According to r2SCAN, Cl trapped at a vacancy of N in AlTi2N (P6_3/mmc, no. 194) (nearest neighbors of Cl: 6 Ti) has a Cl LVM energy (lowest of 3 modes, fixed host) of 46 meV, an energy quantum of the second-highest of the three localised chlorine vibrations with the host held fixed of 51 meV and a highest Cl vibrational frequency ħω in the rigid-lattice approximation of 51 meV.